compound; space group; system; functional; remark; result
monoclinic Cs2CoSeSF; Cm; uniaxial [11-20] strain of -1%; r2SCAN+rVV10; -; "E_strained − E_unstrained 0.549 meV per atom; stress along the uniaxial loading direction (positive for tension) -0.784 GPa"
cubic MgTe; F-43m; -0.5% equibiaxial strain in (110); PET-MAD-S 1.6 (machine-learned potential); -; "E_strained − E_unstrained 0.270 meV per atom; ⟨σ_∥⟩ (tension positive) -0.274 GPa"
orthorhombic Sc2Se3; Fddd; +1% equibiaxial strain in (001); PET-OMAD-S (machine-learned potential); -; "E_strained − E_unstrained 1.432 meV per atom; ⟨σ_∥⟩ (tension positive) 0.975 GPa"
triclinic Pd2Si5GeP4; P1; uniaxial [010] strain of -1.5%; CHGNet 0.3.0 (machine-learned potential); -; "E_strained − E_unstrained 0.526 meV per atom; stress along the uniaxial loading direction (positive for tension) -0.623 GPa"
X2-Sc2SiO5; C2/c; +1.5% equibiaxial strain in (001); PET-MAD-S 1.6+D3(BJ) (machine-learned potential); -; "E_strained − E_unstrained 3.835 meV per atom; ⟨σ_∥⟩ (tension positive) 3.409 GPa"
tetragonal Ta3Ni4; I4/mmm; +1.6% equibiaxial strain in (110); SevenNet-l3i5 (machine-learned potential); -; "E_strained − E_unstrained 7.108 meV per atom; ⟨σ_∥⟩ (tension positive) 5.105 GPa"
LaY3Hf4O14; R-3m; -1.5% biaxial strain in the (0001) plane; DFT-r2SCAN; doubtful: two programs disagree under PBEsol; E_strained − E_unstrained 7.194 meV per atom
Y3Au2Ag3; P-62m; +1% uniaxial strain along [11-20]; SevenNet-l3i5 (machine-learned potential); -; "E_strained − E_unstrained 0.435 meV per atom; stress along the uniaxial loading direction (positive for tension) 0.594 GPa"
Ta4VPd; Amm2; +3% uniaxial strain along [100]; MACE-MPA-0 (machine-learned potential); -; "E_strained − E_unstrained 5.265 meV per atom; stress along the uniaxial loading direction (positive for tension) 3.323 GPa"
cubic Y2Ru2O7; Fd-3m; -3% (001) biaxial strain, out-of-plane dimension fixed; MACE-MPA-0 (machine-learned potential); -; "E_strained − E_unstrained 29.16 meV per atom; ⟨σ_∥⟩ (tension positive) -13.65 GPa"
triclinic NaC9H7O7; P-1; uniaxial [001] strain of -1.5%; DFT-PBEsol; -; "E_strained − E_unstrained 0.242 meV per atom; stress along the uniaxial loading direction (positive for tension) -0.484 GPa"
tetragonal Pb2Cd2SnS5; I4mm; +1% (110) biaxial strain, out-of-plane dimension fixed; DFT-PBEsol; -; "E_strained − E_unstrained 1.836 meV per atom; ⟨σ_∥⟩ (tension positive) 1.388 GPa"